Formula & Symmetry & System & Method & Remark & Result \\
\hline
ordered Cd$_{0.25}$Hg$_{0.75}$Te & R3m & - & DFT-PBEsol & - & theoretical band gap 0.0 eV \\
CaRbCO$_3$F & P$\bar{6}$m2 & on the lattice of RbSrCO3F & DFT-PBEsol & without LO-TO splitting & ω$_{max}$(Γ) 1430 cm-1 \\
V$_2$Ti$_2$C$_3$ & I4/mmm & - & PET-OMat-S (machine-learned potential) & - & lowest q = 0 optical phonon frequency ν$_{opt}$ (minus sign if imaginary) 227.0 cm-1 \\
barium platinum hydride (BaPtH₄) & Immm, orthorhombic & - & DFT-PBEsol & - & lowest q = 0 optical phonon frequency ν$_{opt}$ (minus sign if imaginary) 85.39 cm-1 \\
BiMgSbF$_{12}$ & P1 & +1.5% biaxial strain in the (001) plane & r2SCAN+D3(BJ) & - & cell volume per atom 14 Å^3/atom \\
Zn$_2$CdBeS$_4$ & R3m & -3% biaxial strain in the (0001) plane & TPSS & - & theoretical band gap 1.7 eV \\
TiHf$_2$SeS$_5$ & Cm & - & r2SCAN+D3(BJ) & - & reciprocal of the direction-averaged inverse hole effective mass 0.323 mₑ; maximum zone-centre phonon frequency ω$_{max}$ of the modelled cell 345.3 cm-1 \\
AuNiTa$_2$ & P4mm & - & DFT-PBEsol & - & cell volume per atom 16 Å^3/atom \\
AlCo$_2$Si$_2$ & P$\bar{3}$m1 & - & hybrid DFT (HSE06) & - & ΔH$_f$ -0.4 eV atom⁻¹ \\
LaAg2Al2 & I4/mmm & -1.5% biaxial strain in the (110) plane & DFT (r2SCAN) & - & lattice constant a 4.540 Å; c 10.31 Å; mass per unit volume 6.389 g cm⁻³; average nearest-neighbor distance 2.746 Å; shortest bond length from Ag to its first coordination sphere 2.619 Å; first-shell Ag bond distance (max.) 2.619 Å \\
SnCdCu$_2$S$_2$Se$_2$ & Fmm2 & - & hybrid DFT (HSE06) & - & ΔH$_f$ -0.5 eV atom⁻¹ \\
ordered Si$_{0.5}$Ge$_{0.5}$ & Fmmm & - & PBEsol on HSE06 bands with spin–orbit coupling & - & spherically averaged electron mobility μ$_n$ (300 K) 5795 cm²/(V s); electron mobility at 300 K averaged over directions in the strained plane 4954 cm²/(V s); μ$_n$ (300 K, normal to strain plane) 7476 cm²/(V s); directionally averaged hole mobility at 300 K 1693 cm²/(V s); hole mobility at 300 K averaged over directions in the strained plane 1446 cm²/(V s); μ$_p$ normal to the strained plane at 300 K 2187 cm²/(V s) \\